At the WC level, zinc germanium dinitride (I-42d) shows a me* of 0.17 m_0.
At the r²SCAN-L level, Zr2CoNi (P21/m) shows a density of states within about 0.2 eV of the Fermi energy of 0.858 states/eV per atom.
According to r2SCAN, the cesium lithium fluoride CsLi2F3 (Immm) (cell parameters taken from RbLi2F3) has an avg. NN distance rNN of 2.068 Å and a ⟨dNN⟩ (Cs site, 22-fold coordination) of 3.107 Å.
According to HSE06, magnesium dititanate (Cmcm) has a calculated minimum direct band gap of 4.705 eV. Experimentally, it has a band gap of 3.6 eV (298 K).
According to PBEsol, RbHS (Cmcm) (at 4.5 GPa) has a static dielectric constant κ of 7.9.
At the HSE06 level, the strontium gold copper germanide SrAuCuGe2 (I-4m2) (biaxially strained by +0.75% in the (001) plane) shows a V/N of 20.3 A^3/atom.
According to MACE-MPA-0 (machine-learned potential), HfZr3CN2 (Imm2) (remark: without LO-TO splitting) has a top zone-centre optical mode of 485 1/cm.
According to MS0, the strontium yttrium zinc silicide SrYZn2Si2 (P-3m1) has a density of states within about 0.2 eV of the Fermi energy of 0.391 states/eV per atom.
At the HSE06 level, Cu2In4SbPSe4 (C222) shows a calculated minimum direct band gap of 0.457 eV.
According to HSE06, SnPb3 (P-4m2) has a calculated band-gap energy of 0.00 eV.
At the r2SCAN level, ordered Ta0.5Nb0.5W (C2/m) (cell parameters taken from TaW2Mo) shows a ρ(300 K) of 6.1 μΩ-cm.
At the BEEF-vdW level, the calcium strontium titanium oxide Ca2SrTi2O7 (I4/mmm) shows an E_form of -3.18 eV per atom.